{"compound": "α-cristobalite SiO2(101) with 4.9 single silanols per nm²", "system": "band of the Si-O stretch of OH bonded to Si (mixed with the motion of the slab's own bonds; bend of OH bonded to Si; the higher in wavenumber of 2 such; 6 modes per cell) at the reacting site after the step O-H* + MoOCl4 → O-MoOCl3* + HCl, 1.6 nm² cell", "method": "r2SCAN+rVV10", "remark": "the product may have lower forms", "mean length of the stretching bonds [Å]": 1.622, "Cartesian force constant between the bond's two atoms (along the bond) [eV/Å²]": 27.8, "share of the named motion in the band [%]": 56}